We ran rev-vdW-DF2 on CHOH adsorbed on the Pt(111) surface (remark: this method missed its lab check) and found that its ΔEf (vs. CH4(g), H2O(g), H2(g)) is 0.99 eV.
When Mg and Ge co-doped wurtzite AlN (8.33% and 8.33% of cation sites, respectively) (stress-free, Al40Mg4Ge4N48 SQS supercell, one configuration) is calculated with r2SCAN meta-GGA (remark: the same calculation in r2SCAN+rVV10 missed its lab check), the kt2 (electromechanical coupling) is 6.2 %.